Calculated properties

With DFT (r2SCAN), we obtain for BaBiAs2 (barium bismuth arsenide) (C2/m, no. 12) a mean atomic volume of 31.3 Å³ per atom.

Calculations on Al(OH)F2 (Cc, no. 9) with DFT (r2SCAN) yield a mean atomic volume of 8.6 Å³ per atom.

Calculations on K2TlFe3O6 (C2/m) with DFT (r2SCAN) yield a mean atomic volume of 12.8 Å³ per atom.

Calculations on Cr2H(NH2)5 (Pm, no. 6) with r2SCAN+rVV10 yield a crystal density of 1.94 g/cm^3, a formation energy with respect to competing phases of 33 meV per atom and an atomization energy per atom of 3.59 eV atom⁻¹.

Measurements on Be (hcp, P63/mmc) find a bulk modulus of 110 GPa. With DFT-PBE, we obtain for Be (P6_3/mmc, no. 194) (spin-unpolarized) a B0 of 123 GPa.

With DFT (r2SCAN), we obtain for YFe2GeSi (I4mm) a formation energy from the elements of -0.53 eV atom⁻¹.

Calculations on Ba3(BO3)2 (C2/c) with DFT (r2SCAN) yield a mean atomic volume of 16.3 Å³ per atom.

With r2SCAN+U, we obtain for Mg2MnCrO6 (P1) a mean atomic volume of 9.7 Å³ per atom.

Calculations on KNaIn2Te4 (I422) with DFT-PBEsol yield a net magnetic moment μ of 0.00 μB/atom.

With DFT-PBE, we obtain for CsGeF3 (R3m, no. 160) a mean atomic volume of 22.9 Å³ per atom.

Calculations on spinel CuInSnS4 (Imma, no. 74) with r2SCAN+rVV10 yield a formation energy from the elements of -0.61 eV atom⁻¹.

Calculations on Pb3(PO4)2 (Cm) with r2SCAN+rVV10 yield a calculated electronic band gap of 3.83 eV.